Compound & Symmetry & System & Functional & Remark & Result \\
\hline
wurtzite cadmium(II) sulfide & P6_3mc, #186 & point defect Si(i) & r²SCAN+rVV10 & the guest may have taken a host atom's site & distance from the Si atom to its nearest neighbour, S (charge +4) 2.13 Å \\
CdI2-type hafnium disulphide & - & point defect Si(i) & r²SCAN+rVV10 & the guest may have taken a host atom's site & distance from the Si atom to its nearest neighbour, S (charge +4) 2.14 Å; distance from the Si atom to its nearest neighbour, S (charge +2) 2.23 Å \\
2H-MoS2 & P63/mmc & Si on Mo's site & HSE06 hybrid DFT & - & distance from the Si atom to its nearest neighbour, S (charge 0) 2.20 Å; displacement of the Si atom from the lattice site (charge 0) 0.51 Å; distance from the Si atom to its nearest neighbour, S (charge -1) 2.29 Å; displacement of the Si atom from the lattice site (charge -1) 0.02 Å; distance from the Si atom to its nearest neighbour, S (charge -2) 2.30 Å; displacement of the Si atom from the lattice site (charge -2) 0.01 Å \\
substitutional defect Si_W in an unsupported 2H-WS2 sheet one monolayer thick & - & - & HSE06 hybrid DFT & such sites, shapes and spins missed their lab check & distance from the Si atom to its nearest neighbour, S (charge -1) 2.22 Å; Bader charge of the Si atom (charge -1) 2.41 e; net spin moment (charge -2) 0.0 μB; distance from the Si atom to its nearest neighbour, S (charge -2) 2.31 Å; Bader charge of the Si atom (charge -2) 2.44 e \\